Crystal	Space group	Method	Reflectance at 450 nm [%]	Reflectance at 550 nm [%]	Reflectance at 633 nm [%]	Reflectance at 650 nm [%]
Sc6Ge2PTe3	C2/m	r²SCAN	38	39	44	45
Zr2Pd3Cu	P4mm, No. 99	r²SCAN	43	43	38	37
Ca3Cu2Sb3	Cmcm	r²SCAN	45	37	38	38
Ti4Rh5Ga	P4/mmm	r²SCAN	49	44	41	41
Mn2ZnGe	P4/mmm, No. 123	r²SCAN	46	47	49	49
YHfPt4Si2	Amm2, No. 38	r²SCAN	50	50	47	47
VW3Mo8	Immm, No. 71	r²SCAN	58	56	59	60
Sc4ZrP5	Immm, No. 71	r²SCAN	40	41	39	39
Co2ZnGa2	P4/mbm, No. 127	r²SCAN	44	52	52	51
Ca2Au3Sn2	R-3m, No. 166	r²SCAN	61	60	57	57
Ag12Zn3Ga	P4/mmm	r²SCAN	80	84	85	86
Ce2AmBi3	P-3m1, No. 164	r²SCAN+rVV10	35	38	38	38
La3Mg4Ga4	Immm, No. 71	r²SCAN	65	61	59	59
La2Ir	P42/mnm, No. 136	r²SCAN	36	40	61	63
La2PdGa3Al4	P-4m2, No. 115	r²SCAN	55	60	61	61
YRh4Sn	F-43m, No. 216	r²SCAN	57	69	72	72
La2RhCu3	Pmm2, No. 25	r²SCAN	52	56	57	57
TiTaMn	Imma	r²SCAN	53	58	60	61
SrGa2Al2	P4/nmm	r²SCAN	63	57	55	54
Sc4AuSnN2	P-6m2, No. 187	r²SCAN	38	43	55	57
RuBr3	P63/mcm, No. 193	r²SCAN+rVV10	31	27	25	24
Pd9Bi2Sb	P4/mmm	r²SCAN	63	65	66	66
Nb2CrSi2	P4/mbm	r²SCAN	49	51	53	53
Nb2NiPd	P4/mmm, No. 123	r²SCAN	51	60	67	67